Within GGA-PBEsol, polar orthorhombic (Pca2_1) ZrO₂, Gd on 6.25% of cation sites, Si on 3.12% of cation sites, compensating O vacancies on 1.56% of O sites (zero stress, single Zr₂₉Gd₂SiO₆₃ SQS, single domain, axis 1 ∥ long axis, axis 3 ∥ P (fluorite reference)) (remark: not checked against measurements) is found to have an elastic constant C11 of 314 GPa, an elastic constant C22 of 355 GPa, an elastic constant C33 of 354 GPa, an elastic constant C23 of 124 GPa, an elastic constant C13 of 112 GPa and an elastic constant C12 of 131 GPa.